{"compound": "In2Sb2Ga2Te9", "space_group": "C2/m", "method": "rev-vdW-DF2", "density of states within about 0.4 eV of the Fermi energy [states/eV per atom]": 0.335}
{"compound": "Co3Ni3Si4", "space_group": "Pmm2, No. 25", "method": "r2SCAN", "density of states within about 0.4 eV of the Fermi energy [states/eV per atom]": 0.547, "spin polarisation near the Fermi level [%]": -19.94, "largest local spin magnetic moment μ_spin [μ_B]": 1.300}
{"compound": "La3W2N6", "space_group": "I4/mmm", "method": "rev-vdW-DF2", "density of states within about 0.4 eV of the Fermi energy [states/eV per atom]": 0.327}
{"compound": "MgLaPt", "space_group": "P4/nmm, No. 129", "method": "PBEsol", "density of states within about 0.4 eV of the Fermi energy [states/eV per atom]": 0.673}
{"compound": "TaNb2Ge6", "space_group": "C222, No. 21", "method": "r2SCAN+SOC", "density of states within about 0.4 eV of the Fermi energy [states/eV per atom]": 0.318}
{"compound": "MgZrGa6", "space_group": "P4/mmm", "system": "Hg substituting for Ga (site 2 of 2), 1 in 24", "method": "HSE06", "density of states within about 0.4 eV of the Fermi energy [states/eV per atom]": 0.316}
{"compound": "C15 LaFe2", "space_group": "Fd-3m, No. 227", "system": "neutral Fe vacancy, supercell of 24 atoms", "method": "r2SCAN", "density of states within about 0.4 eV of the Fermi energy [states/eV per atom]": 0.951, "spin polarisation near the Fermi level [%]": -34.38, "net μ_spin per cell [μ_B]": 31.47, "largest local spin magnetic moment μ_spin [μ_B]": 2.668}
{"compound": "AgCu", "space_group": "P4mm, No. 99", "method": "r2SCAN+SOC", "density of states within about 0.4 eV of the Fermi energy [states/eV per atom]": 0.274}
{"compound": "Sc12Ir2Te3Se", "space_group": "P-6, No. 174", "method": "BEEF-vdW", "density of states within about 0.4 eV of the Fermi energy [states/eV per atom]": 1.067, "energy relative to the composition-weighted average of Sc6IrTe2 and Sc6IrSe2 in their P-62m forms [meV atom⁻¹]": 5.057}
{"compound": "LaNiCu2", "space_group": "R3m", "system": "neutral Cu vacancy (10-fold site), 32-atom cell", "method": "HSE06", "density of states within about 0.4 eV of the Fermi energy [states/eV per atom]": 0.441}
{"compound": "Pd2AuAgSn4", "space_group": "P-3m1, No. 164", "method": "HSE06", "density of states within about 0.4 eV of the Fermi energy [states/eV per atom]": 0.337}
{"compound": "CoAgCu3", "space_group": "I4mm", "system": "neutral Cu vacancy (next to 4 Ag, 4 Co and 4 Cu), 25-atom cell", "method": "r2SCAN", "remark": "doubtful: the cells may be in different spin or electronic states, so their differences needn't come from the stated change", "density of states within about 0.4 eV of the Fermi energy [states/eV per atom]": 0.419, "spin polarisation near the Fermi level [%]": -35.34}
{"compound": "Zr4TiC5", "space_group": "R-3m", "method": "LDA", "density of states within about 0.4 eV of the Fermi energy [states/eV per atom]": 0.173}
{"compound": "PtNi3Si4", "space_group": "P2_1/m, No. 11", "system": "Si-site Sn (next to 6 Ni and 2 Si), 1-in-16 replacement", "method": "mBEEF", "density of states within about 0.4 eV of the Fermi energy [states/eV per atom]": 0.282}
{"compound": "Ru2Co3NiAl6", "space_group": "Pmmm, No. 47", "system": "neutral C at an interstitial site, supercell of 24 atoms", "method": "PBEsol", "density of states within about 0.4 eV of the Fermi energy [states/eV per atom]": 0.457, "spin polarisation near the Fermi level [%]": 1.34, "net μ_spin per cell [μ_B]": 0.520, "largest local spin magnetic moment μ_spin [μ_B]": 0.152}
{"compound": "Ba2AgZn3In4", "space_group": "P-4m2, No. 115", "method": "AM05", "density of states within about 0.4 eV of the Fermi energy [states/eV per atom]": 0.524}